First-principles data

When a recoiling O atom in InGaZnO4 (layered, Ga/Zn-ordered structure, axes b < a < c, bonded to 1 Ga and 3 In, 182-atom cell at 0 K, kicked along [-1 0.49 -0.37], 60° from pointing at a bonded neighbour, on a line that passes 0.8 Å from the Zn atom 3.7 Å ahead, one trajectory after a recoil of 20.6 eV) is calculated with r2SCAN molecular dynamics (remark: may be off, as a trajectory didn't conserve energy well), the closest approach between any two indium atoms in the cell is 3.06 Å, the d_min(In–O) reached in the cell is 1.84 Å, the d_min(In–Zn) reached in the cell is 3.02 Å, the closest approach between any two oxygen atoms in the cell is 1.28 Å, the d_min(O–Zn) reached in the cell is 1.35 Å and the closest approach between any two zinc atoms in the cell is 2.44 Å.